Crystal	Space group	Case	Theory	Result	experimental value
TaVW2	Pmmm	-	WC	density of states within about 0.2 eV of the Fermi level 0.905 states/eV per atom; mean Fermi velocity 4.988 10⁵ m/s	-
Ti2CN	R-3m	-	rev-vdW-DF2	density of states within about 0.2 eV of the Fermi level 0.332 states/eV per atom; mean Fermi velocity 5.992 10⁵ m/s	-
InGe	I-4m2	-	PBE	density of states within about 0.2 eV of the Fermi level 0.486 states/eV per atom; mean Fermi velocity 10.61 10⁵ m/s	-
PtGe	P213	-	BLYP	density of states within about 0.2 eV of the Fermi level 0.306 states/eV per atom	-
S	Pbam	P = 4.5 GPa	LAK	density of states within about 0.2 eV of the Fermi level 0.377 states/eV per atom; mean Fermi velocity 9.776 10⁵ m/s	-
NbWSSe3	P3m1	-	optB86b-vdW	density of states within about 0.2 eV of the Fermi level 0.490 states/eV per atom	-
TaCu	R-3m	-	revPBE	density of states within about 0.2 eV of the Fermi level 0.774 states/eV per atom; mean Fermi velocity 5.257 10⁵ m/s; energy relative to the P63/mmc structure -350.6 meV/atom	-
Heusler MnCo2Ga	Fm-3m	-	PBE	density of states within about 0.2 eV of the Fermi level 0.589 states/eV per atom; mean Fermi velocity 2.018 10⁵ m/s; spin polarisation near the Fermi level 67.86 %; largest spin moment on one atom 2.742 μB; Drude plasma energy (mean over directions) 2.181 eV; resistivity times mean free path, ρλ (mean over directions) 24.21 10⁻¹⁶ Ω m²	ordered moment 3 μB (L21, for Mn)